First-principles data

We ran PBEsol ΔSCF on r2SCAN+rVV10 geometries on a C atom (in C4H10AlO; bonded to H, O and 2 C) of the adsorbed product of the step Si-H* + AlMe2(OiPr) → Si-AlMe(OiPr)* + CH4 on hydrogen-passivated Si(100)-2×1 surface with a single H on every dimer atom (adsorbed at an areal density of 0.85/nm²) (remark: its lab check passed, but had no case like this; the product may have lower forms) and found that its core-level C 1s binding energy (from the vacuum level of the adsorbate-free surface, calibrated to one measured line) is 290.87 eV.

We ran RPBE ΔSCF on r2SCAN+rVV10 geometries on a C atom (bonded to 2 H, C and S) of intact adsorbed HexSH on Ru(0001)-(2×2) with 0.25 ML of O in hcp sites (adsorbed at an areal density of 0.99/nm²) (remark: its lab check passed, but had no case like this) and found that its core-level C 1s binding energy (from the Fermi level, calibrated to one measured line) is 284.87 eV.

When a C atom (in a molecule with no bond to the surface; bonded to O and Ru; C-O 1.14 Å, C-Ru 1.93 Å; one of 2 alike) of intact adsorbed tricarbonyl(1,3-cyclohexadiene)ruthenium on amorphous SiO2 bearing 4.1 OH groups per square nanometer (adsorbed at an areal density of 0.69/nm²) is calculated with r2SCAN ΔSCF on r2SCAN+rVV10 geometries (remark: its lab check passed, but had no case like this; one small patch, and a learned potential made the glass; the surface is metastable, as it has a lower form), the core-level C 1s binding energy (from the vacuum level of the adsorbate-free surface, calibrated to one measured line) is 292.76 eV.

We ran r2SCAN ΔSCF on r2SCAN+rVV10 geometries on a C atom (bonded to H and 2 C, and to 2 Mo of the surface) of intact adsorbed MgCp2 on O-covered Mo(110) (0.50 ML, threefold sites, 2×1) (adsorbed at an areal density of 0.89/nm²) (remark: its lab check passed, but had no case like this; partly dissociated, with a bond stretched by over 18%) and found that its core-level C 1s binding energy (from the Fermi level, calibrated to one measured line) is 284.08 eV.

We ran HSE06 ΔSCF on r2SCAN+rVV10 geometries on a C atom (bonded to 4 C) of intact adsorbed tBuCOOH on amorphous Al2O3 bearing 7.2 OH groups per square nanometer (adsorbed at an areal density of 0.90/nm²) (remark: one small patch, and a learned potential made the glass; the surface is metastable, as it has a lower form) and found that its core-level C 1s binding energy (from the vacuum level of the adsorbate-free surface, calibrated to one measured line) is 291.42 eV.

We ran PBEsol ΔSCF on r2SCAN+rVV10 geometries on a C atom (bonded to H and 2 C; one of 5 alike) of intact adsorbed aniline on bare monoclinic ZrO2(-111) (coverage 0.75 per nm²) (remark: its lab check passed, but had no case like this) and found that its core-level C 1s binding energy (from the vacuum level of the adsorbate-free surface, calibrated to one measured line) is 290.04 eV.

We ran RPBE ΔSCF on r2SCAN+rVV10 geometries on a C atom (in CH3In; bonded to 3 H and In) of reacted InMe3 (split into CH3In (on Ni and Si) and 2 × CH3 (on Si)) on NiSi(010) (clean surface, Pnma indexing, b = shortest axis) (adsorbed at an areal density of 0.89/nm²) (remark: its lab check passed, but had no case like this; the thin slab distorts; the surface is metastable, as it has a lower form; other products may be lower) and found that its core-level C 1s binding energy (from the Fermi level, calibrated to one measured line) is 283.70 eV.

When a C atom (in C3H9HfO3; bonded to 3 H and O; one of 3 alike) of the adsorbed product of the step O-H* + Hf(OMe)4 → O-Hf(OMe)3* + MeOH on OH-terminated m-HfO2(-111) (terminal OH: 2.3 nm⁻², bridging OH: 2.3 nm⁻²) (adsorbed at an areal density of 0.76/nm²) is calculated with r2SCAN ΔSCF on r2SCAN+rVV10 geometries (remark: its lab check passed, but had no case like this; the product may have lower forms), the core-level C 1s binding energy (from the vacuum level of the adsorbate-free surface, calibrated to one measured line) is 291.98 eV.

We ran PBEsol ΔSCF on r2SCAN+rVV10 geometries on a C atom (in C2F3O2; bonded to 2 O and C) of reacted CF3COOH (split into C2F3O2 (on Ti) and H (on N)) on clean TiN(100) (adsorbed at an areal density of 0.86/nm²) (remark: its lab check passed, but had no case like this; other products may be lower) and found that its core-level C 1s binding energy (from the Fermi level, calibrated to one measured line) is 287.58 eV.

When a C atom (bonded to 3 H and C) of intact adsorbed acetic acid on bare C54-TiSi2(001) (coverage 0.64 per nm²) is calculated with RPBE ΔSCF on r2SCAN+rVV10 geometries (remark: its lab check passed, but had no case like this; the thin slab distorts; the surface is metastable, as it has a lower form), the core-level C 1s binding energy (from the Fermi level, calibrated to one measured line) is 285.51 eV.

We ran PBEsol ΔSCF on r2SCAN+rVV10 geometries on a C atom (bonded to 3 H and Si; one of 3 alike) of intact adsorbed SiMe3(OMe) on Ir(111) slab with a p(2×2) array of O adatoms in threefold fcc positions (¼ monolayer) (adsorbed at an areal density of 0.98/nm²) (remark: its lab check passed, but had no case like this; a bond of the surface opens; the hole is probably overscreened in this small cell) and found that its core-level C 1s binding energy (from the Fermi level, calibrated to one measured line) is 284.41 eV.

When a C atom (bonded to 3 H and N; one of 2 alike) of intact adsorbed HNMe2 on bare amorphous InGaZnO4 substrate (adsorbed at an areal density of 0.86/nm²) is calculated with HSE06 ΔSCF on r2SCAN+rVV10 geometries (remark: its lab check passed, but had no case like this; one small patch, and a learned potential made the glass), the core-level C 1s binding energy (from the vacuum level of the adsorbate-free surface, calibrated to one measured line) is 292.10 eV.

When a C atom (in CH3; bonded to 3 H, and to Si of the surface) of reacted AlMe2Cl (split into CH3Al (on N), CH3 (on Si) and Cl (on Si)) on pristine β-Si3N4(10-10) (adsorbed at an areal density of 0.76/nm²) is calculated with HSE06 ΔSCF on r2SCAN+rVV10 geometries (remark: its lab check passed, but had no case like this; other products may be lower), the core-level C 1s binding energy (from the vacuum level of the adsorbate-free surface, calibrated to one measured line) is 290.08 eV.

We ran RPBE ΔSCF on r2SCAN+rVV10 geometries on a C atom (bonded to H, N and 2 C; C-N 1.45 Å, C-C 1.52 to 1.53 Å) of gaseous N,N'-diisopropyl-N'',N''-dimethylguanidine (Hguan) (one molecule in free space) and found that its core-level C 1s binding energy (from the vacuum level, calibrated to one measured line) is 290.76 eV and its core-level C 1s binding-energy shift (relative to C bonded to 4 H in gaseous CH4) is -0.08 eV.

When a C atom (in C4H4S; bonded to H and C, and to 2 Rh of the surface) of reacted thiophene (rearranged) on bare Rh(111) (coverage 1.01 per nm²) is calculated with RPBE ΔSCF on r2SCAN+rVV10 geometries (remark: its lab check passed, but had no case like this; other products may be lower), the core-level C 1s binding energy (from the Fermi level, calibrated to one measured line) is 283.58 eV.